Relaxed structures from a DFT study of the reaction HCOOH* → CHOH* + O* on Ir(111) precovered with 7.8 Cl per nm²

They can include metastable forms and reference structures, such as a clean host or a free molecule. Learned potentials proposed many of the starting structures, and made any amorphous part.

A slab (Cl8Ir96), relaxed in rev-vdW-DF2 with the first 64 atoms held:
104
Lattice="10.9144 0 0 -5.4572 9.4522 0 0 0 27.5" pbc="T T F"
Ir 1.364 0.788 6
Ir 4.093 0.788 6
Ir 6.822 0.788 6
Ir 9.55 0.788 6
Ir 0 3.151 6
Ir 2.729 3.151 6
Ir 5.457 3.151 6
Ir 8.186 3.151 6
Ir -1.364 5.514 6
Ir 1.364 5.514 6
Ir 4.093 5.514 6
Ir 6.822 5.514 6
Ir -2.729 7.877 6
Ir 0 7.877 6
Ir 2.729 7.877 6
Ir 5.457 7.877 6
Ir 0 0 8.228
Ir 2.729 0 8.228
Ir 5.457 0 8.228
Ir 8.186 0 8.228
Ir -1.364 2.363 8.228
Ir 1.364 2.363 8.228
Ir 4.093 2.363 8.228
Ir 6.822 2.363 8.228
Ir -2.729 4.726 8.228
Ir 0 4.726 8.228
Ir 2.729 4.726 8.228
Ir 5.457 4.726 8.228
Ir -4.093 7.089 8.228
Ir -1.364 7.089 8.228
Ir 1.364 7.089 8.228
Ir 4.093 7.089 8.228
Ir 0 1.575 10.456
Ir 2.729 1.575 10.456
Ir 5.457 1.575 10.456
Ir 8.186 1.575 10.456
Ir -1.364 3.938 10.456
Ir 1.364 3.938 10.456
Ir 4.093 3.938 10.456
Ir 6.822 3.938 10.456
Ir -2.729 6.301 10.456
Ir 0 6.301 10.456
Ir 2.729 6.301 10.456
Ir 5.457 6.301 10.456
Ir -4.093 8.665 10.456
Ir -1.364 8.665 10.456
Ir 1.364 8.665 10.456
Ir 4.093 8.665 10.456
Ir 1.364 0.788 12.684
Ir 4.093 0.788 12.684
Ir 6.822 0.788 12.684
Ir 9.55 0.788 12.684
Ir 0 3.151 12.684
Ir 2.729 3.151 12.684
Ir 5.457 3.151 12.684
Ir 8.186 3.151 12.684
Ir -1.364 5.514 12.684
Ir 1.364 5.514 12.684
Ir 4.093 5.514 12.684
Ir 6.822 5.514 12.684
Ir -2.729 7.877 12.684
Ir 0 7.877 12.684
Ir 2.729 7.877 12.684
Ir 5.457 7.877 12.684
Ir 1.366 2.365 14.875
Ir 4.098 2.362 14.876
Ir 6.829 2.358 14.918
Ir 9.552 2.352 14.874
Ir -2.716 4.724 14.873
Ir -0.003 4.734 14.925
Ir 2.742 4.742 14.926
Ir 5.452 4.726 14.881
Ir -4.093 7.096 14.887
Ir -1.351 7.081 14.94
Ir -2.718 9.445 14.874
Ir 5.46 9.43 14.916
Ir 1.371 7.091 14.989
Ir 4.089 7.09 14.962
Ir 0.015 9.443 14.957
Ir 2.73 9.439 14.972
Ir 0.045 1.572 17.043
Ir 2.696 1.598 17.024
Ir 6.829 3.935 17.017
Ir -2.705 6.284 17.044
Ir 5.442 1.581 17.09
Ir 8.212 1.583 17.092
Ir -1.318 3.895 17.087
Ir 1.372 3.911 17.056
Ir 4.078 3.904 17.088
Ir -0.015 6.27 17.149
Ir 5.463 6.302 17.064
Ir -4.064 8.689 17.082
Ir -1.373 8.679 17.09
Ir 4.133 8.666 17.14
Ir 2.755 6.271 17.158
Ir 1.358 8.688 17.178
Cl 6.801 5.565 18.991
Cl 4.719 2.679 19.141
Cl 8.865 2.722 19.132
Cl -2.671 8.869 19.13
Cl 2.94 5.908 19.423
Cl -0.347 6.016 19.417
Cl 4.582 8.899 19.397
Cl 1.214 8.966 19.449
